formula, system, functional, remark, result
"t-Hf₀.₅Zr₀.₅O₂ (001) slab in vacuum (P42/nmc, 6 cation layers)", "indexed on a 3.6 × 3.6 × 5.2 Å cell, Hf and Zr in alternate planes, with 1 × (3 O replaced by 2 N) on each face per 26 Å² cell", r²SCAN+rVV10, "not checked against measurements; the film left that phase as it relaxed, and what it became depends on the search", "surface relaxation of the metal-layer spacing d_1,2 compared with the bulk crystal (first layer outermost, mean of both surfaces) -4.7 %; surface relaxation of the metal-layer spacing d_2,3 compared with the bulk crystal (first layer outermost, mean of both surfaces) 0.3 %; surface relaxation of the metal-layer spacing d_3,4 compared with the bulk crystal (first layer outermost, mean of both surfaces) 1.2 %"
isolated slab with 2 metal-atom layers built from bulk non-polar Pbcn ZrO₂ in the (111) orientation, "indexed on a 5.0 × 5.6 × 5.2 Å cell, bare", r²SCAN+rVV10, this method missed its lab check; the Pbcn crystal isn't quite a minimum; it may have no barrier to the lower form; only metastable, "surface relaxation of the metal-layer spacing d_1,2 compared with the bulk crystal (first layer outermost, mean of both surfaces) 0.4 %"
isolated slab with 6 metal-atom layers built from bulk ferroelectric Pca21 HfO₂ in the (001) orientation, "polar axis c, with 1 × (O replaced by N on the positive face and O replaced by F on the negative face) per 26 Å² cell", r²SCAN+rVV10, not checked against measurements, cation layer 1–2 spacing change vs. bulk (layer 1 at the positive polar face) -11.5 %; cation layer 2–3 spacing change vs. bulk (layer 1 at the positive polar face) 0.9 %; cation layer 3–4 spacing change vs. bulk (layer 1 at the positive polar face) -1.0 %; cation layer 4–5 spacing change vs. bulk (layer 1 at the positive polar face) 0.4 %; cation layer 5–6 spacing change vs. bulk (layer 1 at the positive polar face) -1.1 %